DFT results

formula, symmetry, method, result
ScZr2N2, Immm, r²SCAN, nearest-neighbour bond length d(Zr–N) 2.24 Å; nearest-neighbour bond length d(Sc–N) 2.29 Å
Na₂PbPuTe₄, P2/m, r²SCAN+rVV10, total magnetic moment per atom 0.00 μB/atom
Cs2Ce2ZrSe6, C2/m, r²SCAN+rVV10 shifted to the HSE06 gap, computed energy difference ΔE (absorption onset minus band gap) 0.32 eV; lowest photon energy with direct absorption coefficient α_dir ≥ 10 μm⁻¹ 4.63 eV; direct contribution to the absorption coefficient at 589 nm 0.00 per μm; photovoltaic efficiency limit of a 0.5 μm film from direct optical transitions 4.4 %
CaZn3Si, Imma, r²SCAN, reflectivity at 450 nm 57 %; reflectivity at 550 nm 51 %; reflectivity at 633 nm 48 %; reflectivity at 650 nm 48 %
ZrTi₂Bi, Cmcm, r²SCAN, DOS at E_F with SOC 0.51 per eV per atom
Ho₂Se₃, Fddd, r²SCAN+rVV10, nearest-neighbour bond length d(Ho–Se) 2.82 Å
LaGaGe₂, P3̄m1, r²SCAN, "CIELAB lightness 75; CIELAB a* (+ red, − green) 6; CIE 1976 b* coordinate -4; chroma C* 7"
CaCu₉Ag₂, R3̄m, r²SCAN, average volume per atom 14.0 Å³ per atom